First-principles data

PBEsol gives Ba₂BiTaO₆ (space group Pmm2, #25) (-3% uniaxial strain along [010]) an average volume per atom of 17 Å^3/atom.
PET-OMat-S (machine-learned potential) predicts that GaBP₂ (space group R3m, #160) has an average volume per atom of 16 Å^3/atom.